First-principles data

We ran HSE06 on r²SCAN+rVV10 geometries on a freestanding Hf0.5Zr0.5O2 membrane with (001) faces and 6 cation layers, derived from the polar oIII polymorph (Pca2_1) (polar axis along [001], Hf and Zr ordered in alternate layers, 1×2 supercell, F⁻ adsorbates (positive face) paired with substitutional F_O (negative face), 1 of each per 53 Å²) (remark: not checked against measurements; includes the effect of the field from its faces' net charge) and found that its area-normalized excess energy ΔE/2A (average of both faces, relative to the crystal and free HF and H2O at 0 K) is 1.334 J/m^2 and its excess energy over the bulk monoclinic (P21/c) polymorph and free HF and H2O molecules at 0 K is 434.2 meV per cation.

We ran LDA on r²SCAN+rVV10 geometries on a free-standing (011) film of 8 cation layers cut from polar orthorhombic (Pca21) ZrO2 (polar axis c, with 1 NH3 taken up on each face per 38 Å² cell) (remark: not checked against measurements; includes the effect of the field from its faces' net charge; it may have no barrier to the lower form; only metastable) and found that its surface excess energy per unit area relative to the parent crystal and gaseous NH3 at 0 K, averaged over both sides is 1.190 J/m^2 and its E_form from bulk monoclinic P21/c and free molecular NH3 at 0 K is 391.3 meV per cation.